DFT results

[r2SCAN+rVV10] Pa(BH4)4 [I-42m] (remark: the magnetic order is undecided): total magnetic moment per atom = 0.05 μB per atom
[DFT (r2SCAN)] LiSrInN2 [P3m1]: total magnetic moment per atom = 0.00 μB per atom